Simulation summary

Within r²SCAN+U, monoclinic La5V2O12 [C2] is found to have an average Bader charge of La of 2.16 e, an average Bader charge of V of 2.25 e and an average Bader charge of O of -1.27 e.

Zr3Rh2AuAl3 [P-62m] was studied in r²SCAN, where its average Bader charge of Zr equals 1.60 e, its average Bader charge of Rh equals -2.50 e, its average Bader charge of Au equals -3.06 e and its average Bader charge of Al equals 1.08 e.

monoclinic Ru2Rh5Pt5 [C2/m] was studied in r²SCAN, where its average Bader charge of Ru equals 0.43 e, its average Bader charge of Rh equals 0.10 e and its average Bader charge of Pt equals -0.27 e.

orthorhombic ScRuGe2 [Pbam] was studied in r²SCAN, where its average Bader charge of Sc equals 1.55 e, its average Bader charge of Ru equals -0.68 e and its average Bader charge of Ge equals -0.44 e.

Within r²SCAN+rVV10, calomel (HgCl) is found to have an average Bader charge of Hg of 0.54 e and an average Bader charge of Cl of -0.54 e.

monoclinic AgTi2Se4 [P2/m] was studied in r²SCAN, where its average Bader charge of Ag equals 0.45 e, its average Bader charge of Ti equals 1.67 e and its average Bader charge of Se equals -0.95 e.

Within r²SCAN+rVV10, orthorhombic K2PrCl5 [Pnma] is found to have an average Bader charge of K of 0.86 e, an average Bader charge of Pr of 2.16 e and an average Bader charge of Cl of -0.78 e.

cubic NbNiRhIn [F-43m] was studied in r²SCAN, where its average Bader charge of Nb equals 1.22 e, its average Bader charge of Ni equals -0.43 e, its average Bader charge of Rh equals -1.11 e and its average Bader charge of In equals 0.32 e.

Within r²SCAN, orthorhombic Eu3Rh [Pnma] is found to have an average Bader charge of Eu of 0.72 e and an average Bader charge of Rh of -2.16 e.

monoclinic Mg2RhGeSi [C2/m] was studied in r²SCAN, where its average Bader charge of Mg equals 1.61 e, its average Bader charge of Rh equals -1.70 e, its average Bader charge of Ge equals -1.55 e and its average Bader charge of Si equals 0.03 e.

monoclinic Mg3MnO2(BO3)2 [C2/m] was studied in r²SCAN+U, where its average Bader charge of Mg equals 1.77 e, its average Bader charge of Mn equals 2.00 e, its average Bader charge of B equals 2.42 e and its average Bader charge of O equals -1.52 e.

Within r²SCAN+rVV10, rhombohedral ordered Mg0.25Cd0.75Cl2 [R-3m] is found to have an average Bader charge of Mg of 1.74 e, an average Bader charge of Cd of 1.21 e and an average Bader charge of Cl of -0.67 e.